Simulation summary

| compound | space group | theory | remark | mixing enthalpy with respect to Pm$\bar{3}$n Fe$_3$Ge and Pm$\bar{3}$n Mo$_3$Ge [meV atom⁻¹] |
|---|---|---|---|---|
| Fe5MoGe2 | P-4m2 | HSE06 | doubtful: the cell and its end members may not have kept one structure | 122.7 |